{"compound": "rutile SnO2", "space_group": "P4_2/mnm", "system": "Al_Sn–Sb_Sn pair, charge-state-specific ground-state geometry", "method": "DFT-HSE06", "remark": "not checked against measurements", "relaxation volume (charge state +1, electron reservoir at the VBM) [Å3]": -9.7, "trace of the relaxation volume tensor for q = +1, E_F at the CBM [Å3]": -0.9}
{"compound": "GaAl3P4", "space_group": "P-43m", "system": "O on P's site, an ordered alloy", "method": "DFT-HSE06", "remark": "a charge may not be stable; this method missed its lab check", "E(0/+1) - E_VBM [eV]": 1.65, "E_CBM - E(0/+1) [eV]": 0.66, "E(-1/0) - E_VBM [eV]": 1.79, "E_CBM - E(-1/0) [eV]": 0.52}
{"compound": "monoclinic HfO2", "space_group": "P21/c", "system": "N on O's site next to Ti on Hf's site, charge +2, spin 1/2, on the O site with 3 Hf at a mean 2.08 Å, about C1 symmetry, nucleus: O with 1 Ti at 1.93 Å and 2 Hf at 2.13 to 2.20 Å, 2.46 Å from the atom with the most spin", "method": "r2SCAN on HSE06 geometries", "remark": "in a test radical the isotropic part was over 25% off the all-electron value", "Fermi contact hyperfine coupling a_iso of ¹⁷O [MHz]": -15.5, "A_dip(¹⁷O) (A∥ = A_iso + 2A_dip) [MHz]": -10.2}
{"compound": "TaN", "space_group": "Fm-3m", "system": "cleavage along the (100) plane, cleaved with a step, in-plane cell dimensions 3.11 × 6.22 Å", "method": "RPBE on rescaled r2SCAN geometries", "remark": "not checked against measurements; may be of another magnetic state; in r2SCAN the structure is unstable, or nearly so, even before it's strained; may depend on the slab's thickness; the clean faces are a reconstruction, which may need heat to form; the slab has begun to turn into another phase", "Griffith work of fracture after relaxation (both fracture surfaces together, lowest-energy structure identified by r2SCAN) [J m-2]": 0.384}
{"compound": "vapor-phase reaction of the amidinate Rh(Me-amd)(CO)2 with PH3 yielding RhH(Me-amd)(PH2)(CO)2", "system": "Me-amd: N,N'-dimethylacetamidinate", "method": "transition-state theory with Eckart tunneling on r2SCAN-D4//ωB97X-D3(BJ)", "remark": "the same calculation in ωB97M-V missed its lab check on rates; may be far slower at low pressure", "log₁₀ of the second-order rate constant (cm³ molecule⁻¹ s⁻¹) in the infinite-pressure limit at 100 °C": -20.7, "log₁₀ of the second-order rate constant (cm³ molecule⁻¹ s⁻¹) in the infinite-pressure limit at 200 °C": -19.2, "log₁₀ of the second-order rate constant (cm³ molecule⁻¹ s⁻¹) in the infinite-pressure limit at 300 °C": -18.2, "log₁₀ of the second-order rate constant (cm³ molecule⁻¹ s⁻¹) in the infinite-pressure limit at 400 °C": -17.5}
{"compound": "the reaction Rh(EtCp)(chd)(g) + 7 NH3(g) → Rh(s) + C6H6(g) + 7 HCN(g) + 25/2 H2(g)", "system": "chd: 1,3-cyclohexadiene", "method": "r2SCAN+rVV10//rev-vdW-DF2", "remark": "this method missed its lab check, putting depositions too far uphill", "reaction energy (electronic) [eV]": 16.97, "Gibbs free energy of reaction at 200 °C and 1 bar partial pressure of each gas [eV]": 6.04, "Gibbs free energy of reaction at 300 °C and 1 bar partial pressure of each gas [eV]": 4.37, "Gibbs free energy of reaction at 400 °C and 1 bar partial pressure of each gas [eV]": 2.66}
{"compound": "subsurface interstitial H under the Mo(100) surface", "system": "the most weakly bound atom of an adsorbed layer of 15.1 H atoms/nm² (12 per cell), with the others left on the surface, most stable site 2.15 to 4.3 Å deep", "method": "rev-vdW-DF2", "h_H above the clean-surface top atomic plane [Å]": -4.60, "H–Mo nearest-neighbour distance [Å]": 1.83, "distance from H to its nearest H neighbor in the adlayer [Å]": 5.78, "net Bader charge of H [e]": -0.48}
{"compound": "(101) surface of α-cristobalite SiO2 with 4.9 Q³ silanols/nm²", "system": "band of the symmetric C-H stretch of CH3 bonded to C (one mode per cell) at the reacting site after the step O-SiMe3* + ZnEt2 → O-ZnEt* + SiMe3Et (earlier: SiMe3(NMe2) binds at O-H and loses NMe2 as HNMe2), 1.6 nm² supercell", "method": "r2SCAN+rVV10", "remark": "such values missed their lab check in r2SCAN+rVV10; the product may have lower forms", "harmonic normal-mode frequency [cm^-1]": 3001, "Morse-corrected vibrational frequency [cm^-1]": 2869, "vibrational wavenumber in the harmonic approximation with hydrogen exchanged for deuterium [cm^-1]": 2157}